DFT results

Compound; Space group; Case; Theory; Remark; ¹⁷⁷Hf principal hyperfine coupling constant (smallest in magnitude) [MHz]; ¹⁷⁷Hf principal hyperfine coupling constant (middle by magnitude) [MHz]; ¹⁷⁷Hf principal hyperfine coupling constant (largest in magnitude) [MHz]
o-HfO2; Pca2_1, orthorhombic; v_Hf defect, charge -3, spin 1/2, about C1 symmetry, nucleus: Hf with 7 O at 2.00 to 2.27 Å, 2.12 Å from the atom with the most spin; hybrid DFT (HSE06); "this charge is never the stable one; the electron may be partly the host's own; the isotropic part lacks core polarization"; -21.1; -22.2; -23.7